Computed values

- LaCrCl5F (I4mm): DFT-PBEsol V/N 29 Å^3/atom
- Li3MnPt4Sn4 (P-43m): DFT-PBEsol (remark: not the ground state) V/N 19 Å^3/atom
- ScY3C2Se2 (P3m1): DFT-r2SCAN V/N 19 Å^3/atom
- antifluorite dipotassium polonide: DFT-PBEsol V/N 47 Å^3/atom
- InIr4Se8 (F-43m): PET-MAD-S 1.6 (machine-learned potential) V/N 23 Å^3/atom
- PtTi2Zr3 (Cmmm): PET-OMat-S (machine-learned potential) V/N 20 Å^3/atom
- TaNbIrAl3 (P63mc): DFT-r2SCAN V/N 15 Å^3/atom
- Bi2LiK2Rb2Cs (R-3m): mBEEF V/N 43 Å^3/atom